- SrZrN2 (No. 166): HSE06@PBE computed lowest direct bandgap 1.862 eV
- Ag2CuIn3Sn2 (No. 6): PBE cell volume per atom 23.5 Å^3/atom
- ScBiAl2O6 (R32): HSE06 computed energy band gap 3.55 eV
- ordered Ta0.5Nb0.5VO4 (No. 2), no spin: r2SCAN (remark: doubtful: it includes the strain energy of another functional's geometry) energy relative to the ferromagnetically initialized configuration 932.9 meV per V atom
- GeSi5 (No. 156): PET-OMat-S (machine-learned potential) cell volume per atom 20.9 Å^3/atom
- BaTiIr6Si4 (P6/mmm): MACE-MPA-0 (machine-learned potential) E_form -0.47 eV/atom
- ScSbSTe2, sheet: HSE06 (remark: doubtful) EA 4.03 eV
- NiO, sheet, +2% biaxial strain in its plane: PBE mean NN distance 1.953 Å, separation of the outermost nuclei along the surface normal 0.000 Å, shortest bond length from O to its first coordination sphere 1.953 Å, distance from O to its farthest first-shell neighbor 1.953 Å
- ordered ZrSe0.5Te1.5 (No. 156): LAK (remark: doubtful) density of states within about 0.2 eV of the Fermi energy 0.170 states/eV per atom
- NbW2MoSi8 (No. 10), -0.5% biaxial strain in the (010) plane: LDA density of states within about 0.4 eV of the Fermi energy 0.211 states/eV per atom, strain energy 0.974 meV/atom, mean in-plane normal stress in the tension-positive convention -2.281 GPa
- Li2AgAl3O6 (C2/m): PBE cell volume per atom 9.5 Å^3/atom
- ordered Sc0.75In0.25N (No. 166), -1% biaxial strain in the (0001) plane: PET-OMAD-S+D3(BJ) (machine-learned potential) strain energy 3.122 meV/atom, mean in-plane normal stress in the tension-positive convention -4.551 GPa